At the GGA-PBEsol level, rock-salt CaSe (-1% biaxial strain in the (001) plane) (remark: doubtful) shows a conduction-band effective mass of 0.37 m_0.
At the GGA-PBEsol level, tetragonal GeO2 shows a conduction-band effective mass of 0.23 m_0.
When unstrained SiC (3C, F-43m) is measured, the electron mass is 0.32 m_e (conductivity). According to r2SCAN meta-GGA, 3C-SiC (-0.5% biaxial strain in the (001) plane) has a conduction-band effective mass of 0.29 m_0.
According to GGA-PBEsol, ceria (CeO2) (Fm-3m) (-2% uniaxial strain along [111]) (remark: doubtful) has a conduction-band effective mass of 3.19 m_0.
At the GGA-PBEsol level, tetragonal ordered AlP0.5As0.5 (P-4m2, #115) (-1% biaxial strain in the (001) plane) shows a conduction-band effective mass of 0.29 m_0.
At the GGA-PBE level, wurtzite MgSe (P63mc, #186) (+2% biaxial strain in the (0001) plane) shows a conduction-band effective mass of 0.19 m_0.
According to mBJ, BaMg2As2 (P-3m1) (on the lattice of BaMg2Sb2) has a conduction-band effective mass of 0.16 m_0.
At the non-SCC DFTB (tight binding) level, cubic BN (F-43m, #216) shows a conduction-band effective mass of 0.53 m_0.
At the GGA-PBEsol level, cubic K2NaRhF6 (Fm-3m, #225) shows a conduction-band effective mass of 1.80 m_0.
At the GGA-PBEsol level, In2GaP3 (I-4m2) shows a conduction-band effective mass of 0.07 m_0.
In experiments on CdTe (F-43m) at ambient pressure, the electron mass is 0.11 m_e (density-of-states). According to GGA-PBE, zinc-blende CdTe (F-43m) (at 2 GPa) has a conduction-band effective mass of 0.06 m_0.
According to GGA-PBEsol, B2PSb (P-4m2) (at 2 GPa) has a conduction-band effective mass of 0.30 m_0.
According to optB88-vdW, tetragonal CdZn2SSe2 (I-4m2, #119) has a conduction-band effective mass of 0.10 m_0.
According to SCAN, cubic K2Te (Fm-3m, #225) (-1% uniaxial strain along [001]) has a conduction-band effective mass of 0.31 m_0.
As measured, CdF2 (Fm-3m) has an electron mass of 0.4 m_e. According to GGA-PBEsol, fluorite CdF2 (Fm-3m) has a conduction-band effective mass of 0.37 m_0.
According to GGA-PBEsol, orthorhombic YSc2GaN4 (Cmmm, #65) has a conduction-band effective mass of 0.21 m_0.
At the GGA-PBEsol level, layered LiRhO2 (R-3m, #166) shows a conduction-band effective mass of 1.10 m_0.
At the PBEsol+D3(BJ) level, GaAl2P2As (I-4m2) (remark: doubtful) shows a conduction-band effective mass of 0.32 m_0.
At the rSCAN level, rhombohedral ordered In0.25Al0.75Sb (R3m, #160) (remark: doubtful) shows a conduction-band effective mass of 0.20 m_0.
According to DFT-LDA, trigonal CdBeSSe (P3m1, #156) has a conduction-band effective mass of 0.19 m_0.
At the r2SCAN+D3(BJ) level, InGaAlP3 (P3m1) (+0.8% uniaxial strain along [0001]) shows a conduction-band effective mass of 0.15 m_0.
According to GGA-PBEsol, tetragonal ordered Sc0.5Al0.5N (P4/mmm, #123) (-1.5% uniaxial strain along [110], other dimensions held) has a conduction-band effective mass of 0.19 m_0.
According to r2SCAN+rVV10, SrWS4 (I41/a) has a conduction-band effective mass of 0.94 m_0.
At the LAK level, CuAu-ordered Ga0.5Al0.5N (+2.4% biaxial strain in the (001) plane, other dimensions held) shows a conduction-band effective mass of 0.25 m_0.
According to GGA-PBEsol, tetragonal Mg2ZnO3 (I4/mmm, #139) (+2.25% biaxial strain in the (001) plane) has a conduction-band effective mass of 0.28 m_0.
At the GLLB-SC level, rhombohedral CaCN2 (R-3m, #166) shows a conduction-band effective mass of 0.61 m_0.
According to DFT-LDA, ScAl2N3 (I-4m2) has a conduction-band effective mass of 0.46 m_0.
According to PBE+D3(BJ)+SOC, trigonal GaBP2 (P3m1, #156) (remark: doubtful: the gap is so narrow that the bands may be inverted) has a conduction-band effective mass of 0.32 m_0.
According to PBE+D3(BJ)+SOC, cubic perovskite CsCdBr3 has a conduction-band effective mass of 0.15 m_0.
According to GGA-PBEsol, cubic BAs (-2.4% biaxial strain in the (111) plane) has a conduction-band effective mass of 0.31 m_0.
According to PBE+D3, tetragonal ordered Mg0.5Cd0.5Te (P-4m2, #115) has a conduction-band effective mass of 0.13 m_0.
According to r2SCAN meta-GGA, trigonal BeAl2C2 (P-3m1, #164) has a conduction-band effective mass of 0.36 m_0.